Calculated properties

At the harmonic transition-state theory on rev-vdW-DF2 level, the reaction Ru(CH2CHCHCH2)(PhEt)* → Ru(PhEt)* + CH2CHCHCH2* on Ru(10-15) precovered with 1.2 PhEt per nm² (1.69 nm² cell, PhEt: ethylbenzene) (remark: this method missed its lab check on clean surfaces' barriers; the barrier may be too high, as the path starts above the reactants' lowest state; the saddle has no imaginary mode on a rigid slab; may be too fast, as any rise to the separated fragments isn't counted) shows a log10 of the reactive sticking coefficient at 300 °C, neglecting site blocking by the layer of 0.0. At the harmonic transition-state theory on r2SCAN+rVV10//rev-vdW-DF2 level, MoF5* → MoF4* + F* on Mo(110) precovered with 10.7 NH/nm² (slab cell with a surface area of 1.12 nm²) (remark: the same calculation in rev-vdW-DF2 missed its lab check on clean surfaces' barriers; the barrier may be too high, as the path starts above the reactants' lowest state; the saddle has no imaginary mode on a rigid slab; the layer rearranges into a higher form than its reference, and a lower one may exist; may be too fast, as any rise to the separated fragments isn't counted) shows a log10 of the reactive sticking coefficient at 300 °C, neglecting site blocking by the layer of 0.0.